Computed values

| formula | symmetry | system | method | remark | result | experimental value |
|---|---|---|---|---|---|---|
| Ge11Si | Cm | - | PET-OMAD-S (machine-learned potential) | - | lowest optical phonon at the zone centre (negative if imaginary) 54.81 cm⁻¹ | - |
| RuCuAl | F-43m | +3% biaxial strain in the (111) plane | PET-MAD-S 1.6 (machine-learned potential) | - | lowest optical phonon at the zone centre (negative if imaginary) 196.3 cm⁻¹ | - |
| ordered Hf0.75Ti0.25O2 | Cmmm | - | SevenNet-l3i5 (machine-learned potential) | - | lowest optical phonon at the zone centre (negative if imaginary) -242.1 cm⁻¹ | - |
| ordered Ca0.5Sr0.5ZrO3 | P4/mmm | - | MACE-MPA-0 (machine-learned potential) | - | lowest optical phonon at the zone centre (negative if imaginary) -144.2 cm⁻¹ | - |
| YNbO4 | I41/a | on the lattice of YVO4 | DFT (PBEsol) | - | lowest optical phonon at the zone centre (negative if imaginary) 76.85 cm⁻¹; mean electronic relative permittivity 4.934; long-wavelength refractive index (mean over directions) 2.221; birefringence (extraordinary less ordinary index) -0.020 | - |
| δ-tungsten carbide | - | -3% biaxial strain in the (0001) plane | DFT-LDA | - | lowest optical phonon at the zone centre (negative if imaginary) 629.6 cm⁻¹ | - |
| 3R-tungsten disulfide | R3m | -2% biaxial strain in the (10-10) plane | SevenNet-l3i5+D3(BJ) (machine-learned potential) | - | lowest optical phonon at the zone centre (negative if imaginary) 241.0 cm⁻¹ | - |
| ordered Ba0.5Sr0.5TiSe3 | P4/mmm | - | SevenNet-l3i5 (machine-learned potential) | - | lowest optical phonon at the zone centre (negative if imaginary) -85.01 cm⁻¹ | - |
| arsenic triselenide | - | nanosheet, +0.8% uniaxial strain along a shortest lattice vector | DFT (PBEsol) | - | lowest optical phonon at the zone centre (negative if imaginary) 22.51 cm⁻¹ | - |
| ordered GaTe0.5Se0.5 | P6_3mc | - | rev-vdW-DF2 | - | lowest optical phonon at the zone centre (negative if imaginary) 20.88 cm⁻¹ | - |
| WPt | P4/mmm | -4.5% uniaxial strain along [110] | PET-OMat-S (machine-learned potential) | - | lowest optical phonon at the zone centre (negative if imaginary) 80.13 cm⁻¹ | - |
| Au2AsPO8 | C2 | - | SevenNet-l3i5 (machine-learned potential) | - | lowest optical phonon at the zone centre (negative if imaginary) 78.62 cm⁻¹ | - |
| In2AlP2As | P3m1 | - | GFN1-xTB (tight binding) | - | lowest optical phonon at the zone centre (negative if imaginary) 30.87 cm⁻¹ | - |
| Ba3CdF8 | Pm | - | SevenNet-l3i5 (machine-learned potential) | - | lowest optical phonon at the zone centre (negative if imaginary) -45.08 cm⁻¹ | - |
| InGaPAs | R3m | - | PBE+D3(BJ) | doubtful: the pseudopotential, basis or grid may have caused an error | lowest optical phonon at the zone centre (negative if imaginary) -48.80 cm⁻¹ | - |
| tin disulfide | - | nanosheet, +4.5% biaxial strain in its plane | DFT-LDA | - | lowest optical phonon at the zone centre (negative if imaginary) 189.9 cm⁻¹ | - |
| ordered YSc0.5Al0.5N2 | P2/m | - | DFT (PBEsol) | - | lowest optical phonon at the zone centre (negative if imaginary) 49.14 cm⁻¹ | - |
| Pt3Ni4Ge3Si | P3m1 | - | MACE-MPA-0 (machine-learned potential) | - | lowest optical phonon at the zone centre (negative if imaginary) 25.76 cm⁻¹ | - |
| 2H-molybdenum ditelluride | P6_3/mmc | +1% uniaxial strain along [11-20] | rev-vdW-DF2 | - | lowest optical phonon at the zone centre (negative if imaginary) 24.43 cm⁻¹ | - |
| AlInO3 | P6_3/mmc | - | DFT-LDA | - | lowest optical phonon at the zone centre (negative if imaginary) 94.01 cm⁻¹; mean electronic relative permittivity 3.929; long-wavelength refractive index (mean over directions) 1.982; birefringence (extraordinary less ordinary index) -0.061 | - |
| InBNAs | R3m | on the lattice of GaBNAs | DFT-LDA | - | lowest optical phonon at the zone centre (negative if imaginary) 91.73 cm⁻¹ | - |
| ordered Hf1.5Zr0.5NbN3 | P3m1 | - | PET-MAD-S 1.6 (machine-learned potential) | - | lowest optical phonon at the zone centre (negative if imaginary) 70.45 cm⁻¹ | - |
| Na2PtO2 | Immm | -1.2% biaxial strain in the (001) plane | DFT (PBE) | - | lowest optical phonon at the zone centre (negative if imaginary) 118.6 cm⁻¹ | - |
| GaAl2As3 | P3m1 | -1.2% biaxial strain in the (0001) plane | DFT (PBEsol) | - | lowest optical phonon at the zone centre (negative if imaginary) 56.98 cm⁻¹ | - |
| antiperovskite Ca3PbO | - | +2% uniaxial strain along [110] | AM05 | - | lowest optical phonon at the zone centre (negative if imaginary) 93.90 cm⁻¹ | - |
| Ge2BiSbS5 | R3m | - | DFT-LDA | - | lowest optical phonon at the zone centre (negative if imaginary) 37.16 cm⁻¹ | - |
| graphite (carbon) | P6_3/mmc | +1% biaxial strain in the (0001) plane, other dimensions held | GFN1-xTB (tight binding) | - | lowest optical phonon at the zone centre (negative if imaginary) 21.88 cm⁻¹ | - |
| Zn2PbBi | Pm | - | PET-OMat-S (machine-learned potential) | doubtful | lowest optical phonon at the zone centre (negative if imaginary) 31.46 cm⁻¹ | - |
| tetragonal lead titanate | - | - | DFT (PBEsol) | - | lowest optical phonon at the zone centre (negative if imaginary) 89.32 cm⁻¹; mean electronic relative permittivity 7.186; long-wavelength refractive index (mean over directions) 2.681; birefringence (extraordinary less ordinary index) -0.109 | electronic permittivity 7 (300 K), refractive index 2.668 (ceramic, at 633 nm) |
| sodium arsenide | Fm-3m | - | DFT (PBE) | - | lowest optical phonon at the zone centre (negative if imaginary) 86.19 cm⁻¹ | - |
| ordered In0.75Ga0.25Se0.75S0.25 | P3m1 | +2.4% biaxial strain in the (0001) plane, other dimensions held | PET-OMat-S+D3(BJ) (machine-learned potential) | - | lowest optical phonon at the zone centre (negative if imaginary) 17.35 cm⁻¹ | - |
| indium nitride | - | +0.75% shear strain between [11-20] and [0001] | r2SCAN+D3(BJ) | - | lowest optical phonon at the zone centre (negative if imaginary) 86.37 cm⁻¹ | - |